Relaxed structures from a DFT study of Zr(CH3NCH2)(N(CH3)2)3 adsorbed on Al-terminated D023-ZrAl3(110)

They can include metastable forms and reference structures, such as a clean host or a free molecule. Learned potentials proposed many of the starting structures, and made any amorphous part.

A slab (Al110C8H23N4Zr31), relaxed in rev-vdW-DF2 with the first 80 atoms held:
176
Lattice="16.5987 0 0 -7.5872 14.7631 0 0 0 27.5" pbc="T T F"
Al 8.299 0 6
Al 15.389 0.738 6
Al 5.881 1.476 6
Al 12.971 2.215 6
Al 3.462 2.953 6
Al 10.552 3.691 6
Al 1.044 4.429 6
Al 8.134 5.167 6
Al -1.375 5.905 6
Al 5.715 6.643 6
Al -3.794 7.382 6
Al 3.296 8.12 6
Al 10.386 8.858 6
Al 0.878 9.596 6
Al 7.968 10.334 6
Al -1.541 11.072 6
Al 5.549 11.81 6
Al -3.959 12.549 6
Al 3.131 13.287 6
Al -6.378 14.025 6
Al 3.546 0.37 7.417
Zr 10.692 1.2 7.417
Zr 1.07 1.753 7.417
Al 8.216 2.583 7.417
Al -1.292 3.323 7.417
Zr 5.854 4.153 7.417
Zr 12.831 4.705 7.417
Al 3.379 5.535 7.417
Al 10.47 6.275 7.417
Zr 1.017 7.105 7.417
Zr 7.994 7.658 7.417
Al -1.458 8.488 7.417
Al 5.633 9.228 7.417
Zr -3.82 10.058 7.417
Zr 3.157 10.611 7.417
Al 10.303 11.441 7.417
Al 0.796 12.181 7.417
Zr 7.942 13.011 7.417
Zr -1.68 13.563 7.417
Al 5.466 14.393 7.417
Al 8.299 0 8.834
Al 15.389 0.738 8.834
Al 5.881 1.476 8.834
Al 12.971 2.215 8.834
Al 3.462 2.953 8.834
Al 10.552 3.691 8.834
Al 1.044 4.429 8.834
Al 8.134 5.167 8.834
Al -1.375 5.905 8.834
Al 5.715 6.643 8.834
Al -3.794 7.382 8.834
Al 3.296 8.12 8.834
Al 10.386 8.858 8.834
Al 0.878 9.596 8.834
Al 7.968 10.334 8.834
Al -1.541 11.072 8.834
Al 5.549 11.81 8.834
Al -3.959 12.549 8.834
Al 3.131 13.287 8.834
Al -6.378 14.025 8.834
Zr 3.488 0.276 10.25
Al 10.634 1.106 10.25
Al 1.127 1.846 10.25
Zr 8.273 2.676 10.25
Zr -1.349 3.229 10.25
Al 5.797 4.059 10.25
Al 12.889 4.799 10.25
Zr 3.436 5.629 10.25
Zr 10.413 6.182 10.25
Al 0.96 7.012 10.25
Al 8.051 7.752 10.25
Zr -1.401 8.582 10.25
Zr 5.576 9.134 10.25
Al -3.877 9.964 10.25
Al 3.214 10.704 10.25
Zr 10.36 11.534 10.25
Zr 0.738 12.087 10.25
Al 7.885 12.917 10.25
Al -1.623 13.657 10.25
Zr 5.523 14.487 10.25
Al 5.883 1.473 11.554
Al 3.465 2.955 11.578
Al 1.041 4.434 11.578
Al -1.377 5.907 11.587
Al -3.792 7.378 11.582
Al 10.39 8.852 11.582
Al 7.97 10.33 11.58
Al 5.557 11.813 11.577
Al 3.133 13.289 11.557
Al 0.713 14.758 11.648
Al 15.364 0.751 11.719
Al 12.98 2.204 11.724
Al 10.532 3.69 11.732
Al 8.154 5.149 11.726
Al 5.706 6.647 11.719
Al 3.316 8.102 11.72
Al 0.864 9.615 11.73
Al -1.542 11.073 11.676
Al -3.986 12.567 11.726
Al -6.384 14.027 11.694
Zr 1.063 1.785 13.034
Zr 8.013 7.658 13.05
Zr 3.201 10.609 13.018
Zr 7.935 12.997 13.049
Zr 10.679 1.165 13.066
Zr 5.85 4.132 13.051
Zr 12.835 4.719 13.056
Zr 1.02 7.099 13.059
Zr -3.84 10.065 13.057
Zr -1.677 13.565 13.057
Al 3.466 0.28 13.319
Al 0.777 12.109 13.285
Al 8.235 2.588 13.409
Al -1.346 3.258 13.406
Al 3.433 5.611 13.397
Al 10.423 6.188 13.418
Al -1.385 8.589 13.359
Al 5.608 9.138 13.392
Al 5.521 14.467 13.406
Al 10.385 11.565 13.516
Al 5.822 1.447 14.164
Al 3.45 2.957 14.221
Al 1.042 4.445 14.225
Al -1.377 5.922 14.237
Al -3.788 7.398 14.227
Al 10.39 8.871 14.228
Al 7.982 10.33 14.225
Al 5.56 11.791 14.223
Al 3.161 13.257 14.181
Al 5.72 6.639 14.547
Al 3.344 8.103 14.547
Al -1.638 11.073 14.483
Al -6.419 14.075 14.485
Al 0.687 14.701 14.481
Al 15.37 0.76 14.55
Al 12.968 2.205 14.554
Al 10.521 3.673 14.566
Al 8.146 5.13 14.56
Al 1.012 9.558 14.655
Al -3.902 12.684 14.748
H 4.026 0.606 16.333
C 0.433 10.59 16.343
H 1.005 11.535 16.256
N -1.03 10.895 16.37
N 0.433 14.583 16.486
Zr -1.308 13.062 16.596
H 6.646 1.458 16.681
H 8.36 1.929 16.695
H -1.376 8.838 16.716
N -3.565 13.267 16.7
H -2.83 9.845 16.794
H 2.013 13.185 16.825
H -5.134 14.712 16.839
C 7.649 1.148 17.028
C -4.041 14.631 16.997
H 10.045 0.122 17.099
C -1.764 9.815 17.056
C 1.645 14.145 17.216
H 0.738 10.12 17.296
H -3.981 11.302 17.42
C -4.232 12.344 17.647
H -5.33 12.449 17.564
H 3.744 0.14 18.049
H 7.647 1.139 18.13
H -1.652 9.877 18.15
H 1.428 14.016 18.291
N -1.031 12.818 18.632
H 5.716 0.01 18.675
H -3.939 12.559 18.69
H -0.044 10.995 19.01
C -1.479 13.996 19.357
C -0.479 11.844 19.549
H -0.658 14.465 19.936
H -2.293 13.757 20.071
H 0.324 12.293 20.168
H -1.247 11.458 20.25

A slab (Al110C8H23N4Zr31), relaxed in rev-vdW-DF2 with the first 80 atoms held:
176
Lattice="16.5987 0 0 -7.5872 14.7631 0 0 0 27.5" pbc="T T F"
Al 8.299 0 6
Al 15.389 0.738 6
Al 5.881 1.476 6
Al 12.971 2.215 6
Al 3.462 2.953 6
Al 10.552 3.691 6
Al 1.044 4.429 6
Al 8.134 5.167 6
Al -1.375 5.905 6
Al 5.715 6.643 6
Al -3.794 7.382 6
Al 3.296 8.12 6
Al 10.386 8.858 6
Al 0.878 9.596 6
Al 7.968 10.334 6
Al -1.541 11.072 6
Al 5.549 11.81 6
Al -3.959 12.549 6
Al 3.131 13.287 6
Al -6.378 14.025 6
Al 3.546 0.37 7.417
Zr 10.692 1.2 7.417
Zr 1.07 1.753 7.417
Al 8.216 2.583 7.417
Al -1.292 3.323 7.417
Zr 5.854 4.153 7.417
Zr 12.831 4.705 7.417
Al 3.379 5.535 7.417
Al 10.47 6.275 7.417
Zr 1.017 7.105 7.417
Zr 7.994 7.658 7.417
Al -1.458 8.488 7.417
Al 5.633 9.228 7.417
Zr -3.82 10.058 7.417
Zr 3.157 10.611 7.417
Al 10.303 11.441 7.417
Al 0.796 12.181 7.417
Zr 7.942 13.011 7.417
Zr -1.68 13.563 7.417
Al 5.466 14.393 7.417
Al 8.299 0 8.834
Al 15.389 0.738 8.834
Al 5.881 1.476 8.834
Al 12.971 2.215 8.834
Al 3.462 2.953 8.834
Al 10.552 3.691 8.834
Al 1.044 4.429 8.834
Al 8.134 5.167 8.834
Al -1.375 5.905 8.834
Al 5.715 6.643 8.834
Al -3.794 7.382 8.834
Al 3.296 8.12 8.834
Al 10.386 8.858 8.834
Al 0.878 9.596 8.834
Al 7.968 10.334 8.834
Al -1.541 11.072 8.834
Al 5.549 11.81 8.834
Al -3.959 12.549 8.834
Al 3.131 13.287 8.834
Al -6.378 14.025 8.834
Zr 3.488 0.276 10.25
Al 10.634 1.106 10.25
Al 1.127 1.846 10.25
Zr 8.273 2.676 10.25
Zr -1.349 3.229 10.25
Al 5.797 4.059 10.25
Al 12.889 4.799 10.25
Zr 3.436 5.629 10.25
Zr 10.413 6.182 10.25
Al 0.96 7.012 10.25
Al 8.051 7.752 10.25
Zr -1.401 8.582 10.25
Zr 5.576 9.134 10.25
Al -3.877 9.964 10.25
Al 3.214 10.704 10.25
Zr 10.36 11.534 10.25
Zr 0.738 12.087 10.25
Al 7.885 12.917 10.25
Al -1.623 13.657 10.25
Zr 5.523 14.487 10.25
Al 5.884 1.472 11.582
Al 3.459 2.952 11.576
Al 1.044 4.435 11.581
Al -1.376 5.904 11.585
Al -3.792 7.381 11.585
Al 10.393 8.861 11.579
Al 7.971 10.331 11.576
Al 5.542 11.808 11.553
Al 0.716 14.761 11.569
Al 15.396 0.733 11.68
Al 12.981 2.201 11.71
Al 10.53 3.698 11.72
Al 8.124 5.176 11.677
Al 5.688 6.664 11.718
Al 3.306 8.114 11.718
Al 0.864 9.612 11.725
Al -1.519 11.064 11.726
Al -3.969 12.555 11.72
Al 3.128 13.288 11.66
Al -6.347 14.01 11.717
Zr 1.089 1.766 13.039
Zr 5.819 4.146 13.029
Zr 8.001 7.682 13.042
Zr 3.173 10.623 13.048
Zr 7.949 12.981 13.028
Zr 10.685 1.198 13.073
Zr 12.819 4.696 13.063
Zr 1.006 7.1 13.055
Zr -3.818 10.044 13.053
Zr -1.67 13.578 13.054
Al 8.269 2.714 13.337
Al 3.504 0.296 13.405
Al -1.354 3.219 13.416
Al 3.411 5.617 13.403
Al -1.408 8.569 13.423
Al 5.586 9.144 13.404
Al 10.359 11.506 13.401
Al 0.8 12.164 13.388
Al 5.512 14.471 13.392
Al 10.397 6.142 13.481
Al 8.294 0.081 14.193
Al 5.878 1.491 14.227
Al 3.457 2.957 14.229
Al 1.031 4.43 14.228
Al -1.391 5.89 14.23
Al 12.792 7.361 14.23
Al 10.395 8.842 14.223
Al 7.977 10.332 14.227
Al 5.568 11.794 14.171
Al 15.455 0.687 14.455
Al 8.049 5.204 14.451
Al 5.684 6.654 14.549
Al 3.175 13.312 14.493
Al -6.354 14.005 14.547
Al 12.98 2.227 14.625
Al 3.302 8.126 14.553
Al 0.875 9.637 14.554
Al -1.502 11.079 14.554
Al -3.964 12.554 14.552
Al 10.535 3.611 14.696
H 6.106 14.628 16.285
H 8.279 2.47 16.475
N 3.077 13.438 16.45
N 13.039 1.918 16.559
N 10.223 3.342 16.6
H 1.475 12.019 16.64
H 0.955 13.718 16.578
Zr 10.994 1.045 16.705
H 8.275 4.22 16.809
H 5.073 12.765 16.794
H 13.762 3.892 16.906
C 13.138 0.531 16.972
C 8.818 3.268 17.015
C 1.747 13.046 16.956
H 11.884 4.587 17.052
H 3.813 11.525 17.064
H 14.947 2.592 17.182
C 4.055 12.601 17.174
C 13.884 2.871 17.296
C 10.881 4.365 17.433
H 10.303 5.311 17.415
H 13.493 0.406 18.008
H 8.74 3.084 18.098
H 1.73 13.084 18.056
H 4.051 12.851 18.251
H 8.148 0.482 18.354
H 13.644 2.872 18.374
H 10.959 4.039 18.486
N 10.194 0.954 18.61
C 8.875 0.69 19.152
H 12.104 1.616 19.25
C 11.119 1.347 19.662
H 8.496 1.555 19.734
H 1.295 14.585 19.841
H 10.747 2.226 20.227
H 11.284 0.528 20.391

A slab (Al110C8H23N4Zr31), relaxed in rev-vdW-DF2 with the first 80 atoms held:
176
Lattice="16.5987 0 0 -7.5872 14.7631 0 0 0 27.5" pbc="T T F"
Al 8.299 0 6
Al 15.389 0.738 6
Al 5.881 1.476 6
Al 12.971 2.215 6
Al 3.462 2.953 6
Al 10.552 3.691 6
Al 1.044 4.429 6
Al 8.134 5.167 6
Al -1.375 5.905 6
Al 5.715 6.643 6
Al -3.794 7.382 6
Al 3.296 8.12 6
Al 10.386 8.858 6
Al 0.878 9.596 6
Al 7.968 10.334 6
Al -1.541 11.072 6
Al 5.549 11.81 6
Al -3.959 12.549 6
Al 3.131 13.287 6
Al -6.378 14.025 6
Al 3.546 0.37 7.417
Zr 10.692 1.2 7.417
Zr 1.07 1.753 7.417
Al 8.216 2.583 7.417
Al -1.292 3.323 7.417
Zr 5.854 4.153 7.417
Zr 12.831 4.705 7.417
Al 3.379 5.535 7.417
Al 10.47 6.275 7.417
Zr 1.017 7.105 7.417
Zr 7.994 7.658 7.417
Al -1.458 8.488 7.417
Al 5.633 9.228 7.417
Zr -3.82 10.058 7.417
Zr 3.157 10.611 7.417
Al 10.303 11.441 7.417
Al 0.796 12.181 7.417
Zr 7.942 13.011 7.417
Zr -1.68 13.563 7.417
Al 5.466 14.393 7.417
Al 8.299 0 8.834
Al 15.389 0.738 8.834
Al 5.881 1.476 8.834
Al 12.971 2.215 8.834
Al 3.462 2.953 8.834
Al 10.552 3.691 8.834
Al 1.044 4.429 8.834
Al 8.134 5.167 8.834
Al -1.375 5.905 8.834
Al 5.715 6.643 8.834
Al -3.794 7.382 8.834
Al 3.296 8.12 8.834
Al 10.386 8.858 8.834
Al 0.878 9.596 8.834
Al 7.968 10.334 8.834
Al -1.541 11.072 8.834
Al 5.549 11.81 8.834
Al -3.959 12.549 8.834
Al 3.131 13.287 8.834
Al -6.378 14.025 8.834
Zr 3.488 0.276 10.25
Al 10.634 1.106 10.25
Al 1.127 1.846 10.25
Zr 8.273 2.676 10.25
Zr -1.349 3.229 10.25
Al 5.797 4.059 10.25
Al 12.889 4.799 10.25
Zr 3.436 5.629 10.25
Zr 10.413 6.182 10.25
Al 0.96 7.012 10.25
Al 8.051 7.752 10.25
Zr -1.401 8.582 10.25
Zr 5.576 9.134 10.25
Al -3.877 9.964 10.25
Al 3.214 10.704 10.25
Zr 10.36 11.534 10.25
Zr 0.738 12.087 10.25
Al 7.885 12.917 10.25
Al -1.623 13.657 10.25
Zr 5.523 14.487 10.25
Al 3.464 2.945 11.543
Al 5.882 1.474 11.637
Al 1.044 4.435 11.574
Al -1.384 5.901 11.58
Al 12.8 7.38 11.582
Al 10.38 8.859 11.584
Al 7.97 10.337 11.587
Al 5.556 11.809 11.58
Al 3.131 13.291 11.568
Al 0.705 14.761 11.585
Al 15.367 0.749 11.722
Al 12.977 2.207 11.721
Al 10.526 3.699 11.727
Al 8.141 5.152 11.727
Al 5.701 6.651 11.721
Al 3.323 8.104 11.718
Al 0.889 9.588 11.675
Al -1.524 11.06 11.709
Al -3.973 12.563 11.704
Al -6.358 14.021 11.713
Zr 1.056 1.784 13.019
Zr 1.009 7.083 13.034
Zr -3.826 10.062 13.05
Zr 3.188 10.622 13.036
Zr 10.669 1.183 13.058
Zr 5.823 4.129 13.053
Zr 12.822 4.721 13.052
Zr 8.003 7.671 13.055
Zr 7.947 13.016 13.06
Zr -1.676 13.555 13.092
Al 3.502 0.322 13.274
Al 8.204 2.607 13.412
Al -1.359 3.252 13.399
Al 3.423 5.634 13.405
Al 10.411 6.196 13.415
Al -1.405 8.579 13.405
Al 5.599 9.152 13.409
Al 10.367 11.566 13.378
Al 0.748 12.054 13.382
Al 5.517 14.48 13.406
Al 3.398 3.002 14.157
Al 1.016 4.432 14.218
Al -1.389 5.909 14.227
Al -3.794 7.396 14.227
Al 10.392 8.871 14.232
Al 7.986 10.348 14.237
Al 5.572 11.817 14.226
Al 3.144 13.279 14.202
Al 0.71 14.722 14.224
Al 0.935 9.549 14.441
Al 5.785 1.481 14.452
Al 15.377 0.76 14.555
Al 12.968 2.216 14.552
Al 10.51 3.688 14.559
Al 8.124 5.134 14.557
Al 5.709 6.639 14.553
Al 3.321 8.114 14.55
Al -1.54 11.055 14.637
Al -6.361 14.118 14.607
Al -3.919 12.473 14.651
Zr -1.767 13.696 16.263
N 5.6 1.26 16.426
C -5.398 13.801 16.398
H 3.474 1.288 16.455
N -3.988 13.304 16.529
N -1.507 11.182 16.576
H 1.622 13.39 16.643
H 7.669 1.702 16.718
H -3.494 10.41 16.724
H 0.605 11.415 16.731
H 6.576 3.11 16.845
H 4.24 2.836 16.915
H -2.215 9.199 16.936
H -6.056 13.061 16.897
C 4.324 1.732 16.987
H -5.514 14.742 16.972
C 6.683 2.033 17.074
H 0.001 9.788 17.154
C -2.495 10.248 17.153
C -0.219 10.876 17.215
C 1.246 13.713 17.626
N -0.195 13.864 17.607
C -3.855 12.831 17.922
H 1.745 14.673 17.874
H 4.242 1.472 18.061
H -4.497 11.957 18.127
H 6.648 1.918 18.17
H -2.821 12.521 18.172
H -2.55 10.355 18.253
H -0.228 11.146 18.288
H 1.573 12.968 18.379
H -4.151 13.642 18.611
C -0.681 14.17 18.944
H -1.747 14.464 18.933
H 7.465 0.245 19.401
H -0.585 13.3 19.627

A slab (Al110C8H23N4Zr31), relaxed in rev-vdW-DF2 with the first 80 atoms held:
176
Lattice="16.5987 0 0 -7.5872 14.7631 0 0 0 27.5" pbc="T T F"
Al 8.299 0 6
Al 15.389 0.738 6
Al 5.881 1.476 6
Al 12.971 2.215 6
Al 3.462 2.953 6
Al 10.552 3.691 6
Al 1.044 4.429 6
Al 8.134 5.167 6
Al -1.375 5.905 6
Al 5.715 6.643 6
Al -3.794 7.382 6
Al 3.296 8.12 6
Al 10.386 8.858 6
Al 0.878 9.596 6
Al 7.968 10.334 6
Al -1.541 11.072 6
Al 5.549 11.81 6
Al -3.959 12.549 6
Al 3.131 13.287 6
Al -6.378 14.025 6
Al 3.546 0.37 7.417
Zr 10.692 1.2 7.417
Zr 1.07 1.753 7.417
Al 8.216 2.583 7.417
Al -1.292 3.323 7.417
Zr 5.854 4.153 7.417
Zr 12.831 4.705 7.417
Al 3.379 5.535 7.417
Al 10.47 6.275 7.417
Zr 1.017 7.105 7.417
Zr 7.994 7.658 7.417
Al -1.458 8.488 7.417
Al 5.633 9.228 7.417
Zr -3.82 10.058 7.417
Zr 3.157 10.611 7.417
Al 10.303 11.441 7.417
Al 0.796 12.181 7.417
Zr 7.942 13.011 7.417
Zr -1.68 13.563 7.417
Al 5.466 14.393 7.417
Al 8.299 0 8.834
Al 15.389 0.738 8.834
Al 5.881 1.476 8.834
Al 12.971 2.215 8.834
Al 3.462 2.953 8.834
Al 10.552 3.691 8.834
Al 1.044 4.429 8.834
Al 8.134 5.167 8.834
Al -1.375 5.905 8.834
Al 5.715 6.643 8.834
Al -3.794 7.382 8.834
Al 3.296 8.12 8.834
Al 10.386 8.858 8.834
Al 0.878 9.596 8.834
Al 7.968 10.334 8.834
Al -1.541 11.072 8.834
Al 5.549 11.81 8.834
Al -3.959 12.549 8.834
Al 3.131 13.287 8.834
Al -6.378 14.025 8.834
Zr 3.488 0.276 10.25
Al 10.634 1.106 10.25
Al 1.127 1.846 10.25
Zr 8.273 2.676 10.25
Zr -1.349 3.229 10.25
Al 5.797 4.059 10.25
Al 12.889 4.799 10.25
Zr 3.436 5.629 10.25
Zr 10.413 6.182 10.25
Al 0.96 7.012 10.25
Al 8.051 7.752 10.25
Zr -1.401 8.582 10.25
Zr 5.576 9.134 10.25
Al -3.877 9.964 10.25
Al 3.214 10.704 10.25
Zr 10.36 11.534 10.25
Zr 0.738 12.087 10.25
Al 7.885 12.917 10.25
Al -1.623 13.657 10.25
Zr 5.523 14.487 10.25
Al -3.787 7.375 11.546
Al 8.305 0.002 11.58
Al 5.883 1.473 11.576
Al 3.46 2.951 11.574
Al 1.044 4.433 11.559
Al 10.383 8.859 11.574
Al 7.968 10.343 11.58
Al 5.549 11.812 11.585
Al 3.132 13.286 11.585
Al 15.369 0.754 11.727
Al 12.99 2.211 11.726
Al 10.543 3.698 11.72
Al 8.164 5.151 11.719
Al -1.371 5.908 11.658
Al 5.728 6.637 11.672
Al 3.312 8.106 11.717
Al 0.853 9.598 11.726
Al -1.551 11.078 11.668
Al -3.988 12.569 11.718
Al -6.369 14.02 11.72
Zr 5.863 4.12 13.033
Zr 8.015 7.677 13.036
Zr -3.853 10.051 13.029
Zr -1.677 13.586 13.039
Zr 10.692 1.187 13.055
Zr 1.076 1.77 13.051
Zr 12.839 4.731 13.052
Zr 1.034 7.096 13.076
Zr 3.151 10.599 13.057
Zr 7.928 13.007 13.053
Al -1.414 8.563 13.346
Al 3.498 0.3 13.402
Al 8.274 2.649 13.404
Al -1.318 3.313 13.421
Al 3.477 5.649 13.392
Al 10.413 6.192 13.404
Al 5.563 9.12 13.438
Al 10.335 11.523 13.402
Al 0.72 12.05 13.442
Al 5.512 14.473 13.422
Al 5.887 1.472 14.228
Al 3.475 2.957 14.213
Al 1.094 4.445 14.169
Al 12.766 7.392 14.161
Al 10.376 8.869 14.224
Al 7.953 10.338 14.225
Al 5.532 11.794 14.23
Al 3.116 13.262 14.23
Al 0.718 14.747 14.225
Al 5.802 6.598 14.44
Al -1.635 11.104 14.435
Al -1.356 5.992 14.481
Al 15.378 0.769 14.558
Al 13.002 2.229 14.556
Al 10.555 3.7 14.554
Al 8.158 5.146 14.551
Al -3.991 12.567 14.552
Al -6.372 14.025 14.554
Al 3.281 8.121 14.681
Al 0.868 9.549 14.683
N -1.251 6.2 16.433
H 3.936 5.835 16.612
Zr 0.954 7.153 16.637
N 3.26 7.857 16.617
H -2.136 8.139 16.557
H -0.693 10.14 16.635
H 1.579 3.971 16.718
H -0.789 4.129 16.658
C 0.344 9.73 16.728
H -3.273 6.783 16.841
H 5.216 7.051 16.94
H 14.106 4.544 16.968
C -2.232 7.139 17.007
H 3.026 9.948 16.952
H 0.987 10.592 17.011
C -1.449 4.894 17.094
C 4.145 6.792 17.111
H 4.658 9.328 17.285
C 3.578 9.092 17.362
C 1.748 4.263 17.767
N 0.359 8.706 17.752
H 2.806 4.019 18.005
N 1.465 5.667 17.984
H -2.09 7.234 18.098
H -1.23 4.966 18.175
H 4.027 6.648 18.199
H 1.11 3.613 18.399
H 3.325 8.984 18.432
H -1.162 9.545 18.943
C -0.144 9.121 19.041
C 1.667 6.007 19.386
H 0.497 9.907 19.484
H 1.591 7.09 19.552
H 2.669 5.687 19.736
H -0.192 8.273 19.739
H 0.924 5.503 20.037
